Calculated properties

Formula & Functional & Remark & Bond dissociation energy at 0 K [eV] \\
\hline
removal of one fluorine atom from an isolated AsOF2 molecule to leave AsOF & B2GP-PLYP-D3(BJ)//ωB97X-D3(BJ) & not checked against measurements & 2.19 \\